[r2SCAN meta-GGA] PtIr₃La₂ in R-3m: net magnetic moment μ = 0.00 μ_B/atom
[r2SCAN meta-GGA] Mo₅SiSb₂ in I4/mcm: net magnetic moment μ = 0.00 μ_B/atom
[r2SCAN meta-GGA] AlZrNi₂ in P6₃/mmc: net magnetic moment μ = 0.00 μ_B/atom
[r2SCAN meta-GGA] CuS in R-3m: net magnetic moment μ = 0.00 μ_B/atom
[r2SCAN meta-GGA] NaBiF4 in P4/mmm: net magnetic moment μ = 0.00 μ_B/atom
[r2SCAN meta-GGA] Ca5YPt2 in P-1: net magnetic moment μ = 0.00 μ_B/atom
[r2SCAN meta-GGA] CaSiN₂ in I-42d: net magnetic moment μ = 0.00 μ_B/atom
[r²SCAN+rVV10] Rh₅Y in P6/mmm: net magnetic moment μ = 0.00 μ_B/atom
[r2SCAN meta-GGA] Pd₂ZrLu in Pmmn: net magnetic moment μ = 0.00 μ_B/atom
[r2SCAN meta-GGA] Au₅Ba in P6/mmm: net magnetic moment μ = 0.00 μ_B/atom
[r²SCAN+rVV10] SnRuTh₂Ge₂ in Imm2: net magnetic moment μ = 0.00 μ_B/atom
[r²SCAN+rVV10] LaPdBi in P63/mmc: net magnetic moment μ = 0.00 μ_B/atom
[r2SCAN meta-GGA] BaVN2 in P4/nmm: net magnetic moment μ = 0.00 μ_B/atom
[r2SCAN meta-GGA] RbKI2 in Fm-3m: net magnetic moment μ = 0.00 μ_B/atom
[r2SCAN meta-GGA] Zn₃Sr₄F₁₄ in P-62m: net magnetic moment μ = 0.00 μ_B/atom
[r²SCAN+rVV10] LiAuO2 in C2/m: net magnetic moment μ = 0.00 μ_B/atom
[r2SCAN meta-GGA] HgMg₂ in Pnma: net magnetic moment μ = 0.00 μ_B/atom
[r2SCAN meta-GGA] Pb₂Ag₂MgTh in Pmn2₁: net magnetic moment μ = 0.00 μ_B/atom
[r2SCAN meta-GGA] RuYGe in P4/nmm: net magnetic moment μ = 0.00 μ_B/atom
[r2SCAN meta-GGA] Ga₂SrO₄ in P2₁/m: net magnetic moment μ = 0.00 μ_B/atom
[r2SCAN meta-GGA] InCsSiF₆ in F-43m: net magnetic moment μ = 0.00 μ_B/atom
[r2SCAN meta-GGA] NiO₂ in Pnnm: net magnetic moment μ = 0.00 μ_B/atom
[r2SCAN meta-GGA] InAlO3 in P63/mmc: net magnetic moment μ = 0.00 μ_B/atom
[HSE06+D3] InTlSe₂ in I4/mcm: net magnetic moment μ = 0.00 μ_B/atom
[DFT (PBE)] IrSr₂ in Fm-3m: net magnetic moment μ = 0.00 μ_B/atom
[r²SCAN+rVV10] Pb₂CdP₂O₈ in C2/c: net magnetic moment μ = 0.00 μ_B/atom
[r2SCAN meta-GGA] PdBa in Pm-3m: net magnetic moment μ = 0.00 μ_B/atom
[r²SCAN+rVV10] HgAu in P-3m1: net magnetic moment μ = 0.00 μ_B/atom
[r²SCAN+rVV10] LuLi₃I₆ in C2/m: net magnetic moment μ = 0.00 μ_B/atom
[r2SCAN meta-GGA] VZrP in Pnma: net magnetic moment μ = 0.00 μ_B/atom
[r²SCAN+rVV10] LuBaSb in I4/mmm: net magnetic moment μ = 0.29 μ_B/atom
[r²SCAN+rVV10] CsPt5GaSb2 in P4/mmm: net magnetic moment μ = 0.00 μ_B/atom